Simulation summary

LAK on r2SCAN geometries run on low-density amorphous structure of InGaZnO4 at 5.24 grams per cubic centimetre, Zn atom (bonded to 4 O; 3.10 Å from the defect) at interstitial H (charge -1; as H on metal; nearest metals Ga at 1.6 Å, Zn at 3.1 Å, Zn at 3.2 Å, Ga at 3.2 Å and Zn at 3.3 Å) (remark: such values missed their lab check; a learned potential made the glass; usually not the lowest form at this charge; the sign means little, as η is near 1) finished: C_Q(⁶⁷Zn) = 19.0 MHz